cesium potassium palladium hydride (CsKPdH₂) (#107), neutral K-on-Cs antisite, vs. pure elements, 25 atoms/cell by SevenNet-l3i5 (machine-learned potential) (remark: doubtful: it relaxed to a cell whose proportions differ from the given one's by over 8%) -> formation enthalpy -0.13 eV